DFT results

Formula, Symmetry, Theory, Result
Bi₂Pd, "I4/mmm, tetragonal", optB88-vdW, "elastic tensor component C13 37.09 GPa; elastic tensor component C33 58.82 GPa; elastic tensor component C44 9.26 GPa; polycrystalline Poisson's ratio ν (Hill average) 0.383; speed of sound (longitudinal, polycrystalline) 2.498 km s⁻¹; polycrystalline shear wave velocity 1.090 km s⁻¹"
RuSn₂, "I4/mcm, tetragonal", SCAN, DOS near E_F (about ±0.2 eV) 0.597 states/eV per atom
LiMgPdSn-type RuFeCoSi, -, MACE-MPA-0 (machine-learned potential), bulk modulus B_0 241 GPa
Pb₄HgS₄Se, "Cm, monoclinic", DFT (PBE), cell volume per atom 27.5 A^3/atom